DFT results

Calculations on the complex formed by a scandium substitutional on hafnium and copper at an interstitial site (Sc_Hf–Cu_i) in m-hafnium dioxide (net spin moment: 1 μB for charge -1, 0 μB for charge -2) with HSE06 + one-dimensional multiphonon theory (remark: one charge is never the lowest (negative U); such values missed their lab check badly, and real capture can be far faster) yield a direct MPE electron capture cross section at 300 K (initial charge -1) of 2.1e-16 cm², a direct MPE electron capture cross section at 150 K (initial charge -1) of 6e-17 cm², a direct MPE electron capture cross section at 450 K (initial charge -1) of 3.3e-16 cm², a nonradiative electron capture coefficient at 300 K, direct multiphonon emission, for a center initially in charge state -1 of 1.9e-09 cm³/s and an activation energy of the electron capture cross-section near 300 K, charge state -1 of 0.04 eV.
Calculations on silicon dangling bond backed by one germanium, one oxygen and one silicon atom near the interface of HfO2/SiO2 on Si0.5Ge0.5(001) strained to the silicon lattice (0.4 Å into the Si0.5Ge0.5 from interface 4, the lower (001) face of Si0.5Ge0.5 against SiO2, total charge 0, reaction: Si• + H2O → Si-OH + H) with DFT-r2SCAN (remark: one path at one site in one model; the released atom ends up bonded, not free; more than one step, with one saddle converged; not checked against measurements) yield an energy of the transition state with respect to the neutral dangling bond plus free H2O of 0.01 eV.
Calculations on polar orthorhombic (Pca21) HfO2 with Y on 6.25% of the cation sites and Nb on 6.25% of the cation sites ((001) film at -2% biaxial strain, one quasi-random Hf28Y2Nb2O64 cell, lowest unconstrained path found for polarization reversal in 32 formula units) with DFT (LDA) (remark: not checked against measurements; the path passes a structure below both polar states) yield a switching barrier Eb of 32.2 meV per formula unit.
Calculations on PdSi (palladium monosilicide) (Pnma, no. 62) (MnP-type phase, lattice parameters b < a < c, shear deformation in the (001)[010] system with relaxation of the other stresses) with DFT-r2SCAN (remark: the structure may change to another form before the highest stress; past the first instability in r2SCAN) yield a relative volume change at 17.5% shear strain of 0.8 %, a relative volume change at 21% shear strain of 0.8 %, a relative volume change at 24.5% shear strain of 0.9 %, a relative volume change at 26.6% shear strain of 1.0 %, a relative volume change at 28% shear strain of 1.2 % and a relative volume change at 29.8% shear strain of 1.3 %.
Calculations on interstitial K in Si2N2O (Cmc21) (in the lowest form on its migration path) with DFT-r2SCAN (remark: not checked against measurements) yield a lowest of the three principal elastic dipole components, charge +1, Fermi level pinned to the VBM (positive = lattice dilation) of 5.4 eV, a middle of the three eigenvalues of the elastic dipole P, charge state q = +1, Fermi level pinned at the VBM, P > 0 for expansion of 6.5 eV and an elastic dipole tensor, max. principal value (q = +1, EF at VBM, > 0 for expansion) of 12.3 eV.
With transition-state theory with Eckart tunneling on PW6B95-D3(BJ)//ωB97X-D3(BJ), we obtain for the gas-phase protolysis Sb(N(CH3)2)3 + CH3OH → Sb(N(CH3)2)2(CH3O) + HN(CH3)2 (remark: the same calculation in ωB97M-V missed its lab check on rates) a common logarithm of the high-pressure limiting rate coefficient in cm³ molecule⁻¹ s⁻¹ at 100 °C of -17.0, a common logarithm of the high-pressure limiting rate coefficient in cm³ molecule⁻¹ s⁻¹ at 200 °C of -16.5, a common logarithm of the high-pressure limiting rate coefficient in cm³ molecule⁻¹ s⁻¹ at 300 °C of -16.1 and a common logarithm of the high-pressure limiting rate coefficient in cm³ molecule⁻¹ s⁻¹ at 400 °C of -15.9.
With DFT-r2SCAN, we obtain for a Ge dangling bond (backed by two Si and one Ge) with added OH near the interface of SiO2 on relaxed Si0.5Ge0.5(001) (within Si0.5Ge0.5, 0.5 Å from interface no. 2) (remark: one site in one model; one charge is only metastable; a lower structure may be missing; the passivant doesn't stay bonded at the defect; the defect moves or rebonds away from this site; its rebonding leaves an atom further out short of a bond; the same calculation in HSE06 missed its lab check) a (0/-2) charge transition level above the VBM of Si0.5Ge0.5 of 0.88 eV.
Calculations on a copper substitutional on lanthanum (Cu_La) in A-lanthanum(III) oxide (charge -1, spin 1/2, about Cs symmetry, nucleus: Cu with 4 O at 1.93 to 2.12 Å and 2 La at 3.20 Å, part of the defect and with the most spin) with r2SCAN on HSE06 geometries (remark: transition-metal guests' couplings missed their lab check; much of the isotropic part may be the PAW potential's error; the orbital term is left out, and may be large) yield an isotropic ⁶³Cu HFCC of -279 MHz.
With DFT-HSE06, we obtain for a near-interface O vacancy complexed with 2 H atoms at o-Hf0.5Zr0.5O2(100)/a-Al2O3 (at a depth of 0.7 Å in amorphous Al2O3 from interface 1) (remark: one site in one model; shallow levels aren't counted; the passivant doesn't stay bonded at the defect) a stable charge q for EF at the VBM of orthorhombic Hf0.5Zr0.5O2 of 4 e and a q_stable at EF = E_CBM of orthorhombic Hf0.5Zr0.5O2 of 0.00 e.
Calculations on TaHCl4 + H2 → TaH2Cl3 + HCl (gas-phase protonolysis) with PW6B95-D3(BJ)//ωB97X-D3(BJ) (remark: the same calculation in ωB97M-V missed its lab check on activation energies; the saddle lies below the separated products) yield an enthalpy of activation at 298 K (singlet pathway, from separated reactants) of 136.9 kJ/mol.
With DFT-r2SCAN, we obtain for an O atom (bonded to 3 In and 1 Zn; 2.78 Å from the defect) at an O vacancy (charge +2; the missing O was bonded to 2 In and 2 Zn; nearest metals Zn at 2.1 Å, In at 2.4 Å, Zn at 2.5 Å, In at 2.7 Å and In at 3.2 Å) in amorphous indium-zinc oxide (2:1 In:Zn) (remark: such values missed their lab check; a learned potential made the glass; the sign means little, as η is near 1) a ¹⁷O quadrupolar coupling constant C_Q of 2.16 MHz and an EFG tensor asymmetry of 0.94.
Calculations on the gas-phase dissociation Cu(nacnac)(SMe2)⁺ → Cu(SMe2) + nacnac⁺ (rearranged) (nacnac: N,N'-dimethyl-2,4-pentanediiminato) with ωB97M-V//ωB97X-D3(BJ) (remark: not checked against measurements) yield a ΔE_diss(0 K) of 2.28 eV.